First-principles data

Task: estimate the PBEsol+DMFT result for a Ni atom occupying a Cr lattice site (site 1 of 2) in Cr2 Hf1 N4 Zr1 (space group R3m, #160) (on 1 of 8 sublattice sites).
Answer: largest local d moment surviving at long times in the paramagnet 2.606 μ_B and largest instantaneous d-shell moment m_inst 2.888 μ_B

Task: estimate the TM result for the (001) surface plane of Co1 Nb1 Si1 (space group P4/nmm, #129) (film thickness 6.2 Å).
Answer: DOS within ~0.2 eV of E_F 0.748 states/eV per atom

Q: What does MS0 give for the (001) surface plane of Ni1 Rh4 (space group Immm, #71) (film thickness 6.6 Å) (remark: doubtful: it includes the strain energy of another functional's geometry)?
A: The specific surface energy is 2.52 J/m².

Task: estimate the HSE06 result for a S atom occupying an O lattice site in Ba3 O1 Sn1 (space group Imma, #74) (on 1 of 6 sublattice sites).
Answer: ΔE_sub 1.54 eV

Q: What does HSE06 give for a Na atom occupying a Ba lattice site in Ba3 Ge1 O5 (space group P-43m, #215) (on 1 of 12 sublattice sites)?
A: The theoretical widest gap in the density of states around E_F is 3.766 eV, the theoretical E_LUMO − E_HOMO is 0.000 eV, the cell spin magnetic moment is 1 μ_B and the largest on-site spin moment is 0.292 μ_B.

Q: What does r2SCAN give for Ba2 Ca1 Sr1 (space group F-43m, #216) (remark: doubtful)?
A: The average band velocity magnitude at E_F is 2.086 10⁵ m/s.

Task: estimate the SevenNet-0 (machine-learned potential) result for Hf2Ta3Nb2C7 (space group R-3m).
Answer: ΔH_f -0.74 eV/atom

Q: What does optPBE-vdW give for a Sb atom occupying an As lattice site (site 2 of 2) in As4 Sc5 Se1 (space group C2/m, #12) (on 1 of 12 sublattice sites) (remark: doubtful: it includes the strain energy of another functional's geometry)?
A: The ΔE_sub is 1.21 eV.